HSEsol predicts that NaGeAs [#160] has a calculated minimum direct band gap of 1.119 eV.